## rock-salt HfC, uniaxially strained by -1% along [001]
DFT-PBE results
remark: without LO-TO splitting
highest optical phonon frequency at Γ: 459 cm⁻¹

## Lu3Sc5Se (space group #189)
PET-OMat-S (machine-learned potential) results
remark: without LO-TO splitting
highest optical phonon frequency at Γ: 211 cm⁻¹

## In2AlAs3 (space group I-4m2), -3% uniaxial strain along [110], other dimensions held
DFT-r2SCAN results
remark: without LO-TO splitting
highest optical phonon frequency at Γ: 362 cm⁻¹

## LiMgPdSn (space group #216)
DFT-PBEsol results
remark: without LO-TO splitting
highest optical phonon frequency at Γ: 351 cm⁻¹

## Na2MnNiO4 (space group #119)
PET-OMat-S (machine-learned potential) results
remark: without LO-TO splitting
highest optical phonon frequency at Γ: 544 cm⁻¹

## Y2ScGaN4 (space group #8)
PET-OMAD-S+D3(BJ) (machine-learned potential) results
remark: without LO-TO splitting
highest optical phonon frequency at Γ: 624 cm⁻¹

## zinc-blende SnGe, at 1.5 GPa
DFT-PBE results
remark: without LO-TO splitting
highest optical phonon frequency at Γ: 227 cm⁻¹

## C, freestanding sheet, uniaxial strain ε_yy = +2%, y in-plane and ⊥ shortest lattice vector
PET-OMAD-S (machine-learned potential) results
remark: without LO-TO splitting
highest optical phonon frequency at Γ: 1542 cm⁻¹